Calculated properties

When triclinic VWS₈ (vanadium tungsten sulfide) (P1) is calculated with r2SCAN+D4, the max. atomic moment is 0.64 μB, the saturation magnetization is 0.00 T and the magnetic energy difference ΔE = E_other − E_FM (lowest-energy other order) is -18 meV per magnetic atom.

We ran r2SCAN on CaMn2GeN4 (Pm) and found that its average volume per atom is 11.2 Å^3/atom.

When orthorhombic BaHfAl intermetallic (Pmmn) is calculated with r2SCAN, the volumetric mass density is 5.52 g/cm3, the formation energy ΔE_cp relative to the most competing phases is 79 meV per atom, the cohesive energy is 4.23 eV per atom and the DOS(E_F) is 0.63 per eV per atom.

We ran r2SCAN+U+rVV10 on tetragonal BiCoGaO₆ (bismuth cobalt gallium oxide) (P4₂nm) and found that its E_form is -1.24 eV per atom.

We ran r2SCAN+U on rhombohedral Fe₇IrO₁₂ (iron iridium oxide) (R3) and found that its average volume per atom is 10.3 Å^3/atom.

We ran r2SCAN+rVV10 on tetragonal Zn₃TeSe₂ (I-4m2) and found that its bulk modulus K is 62 GPa.

We ran r2SCAN+U+rVV10 on triclinic AgMnSbO₄F₂ (P-1) (remark: the magnetic order is undecided) and found that its max. atomic moment is 2.74 μB, its saturation magnetization is 0.34 T, its absolute DOS spin polarization at E_F is 79 % and its magnetic energy difference ΔE = E_other − E_FM (lowest-energy other order) is 0.0 meV per magnetic atom.

When tetragonal Al₄Ge₃ (aluminum germanide) (P-4m2) is calculated with r2SCAN, the net magnetic moment μ is 0.00 μB/atom.